{"compound": "amorphous InGaZnO4 of low density (4.75 g/cm³)", "system": "O atom (bonded to 1 In and 2 Ga; 3.77 Å from the defect) at interstitial H (charge +1; as a hydroxyl; nearest metals Zn at 2.4 Å, In at 2.5 Å, Zn at 2.6 Å, Ga at 3.3 Å and Ga at 3.7 Å)", "method": "HSE06 on r2SCAN geometries", "remark": "such values missed their lab check; a learned potential made the glass", "¹⁷O quadrupolar coupling constant C_Q [MHz]": 6.11}